Calculated properties

| compound | space group | method | elastic constant C44 [GPa] | Poisson's ratio (Hill average) |
|---|---|---|---|---|
| N2 Rb1 | #139 | MACE-MPA-0 (machine-learned potential) | 1.80 | 0.330 |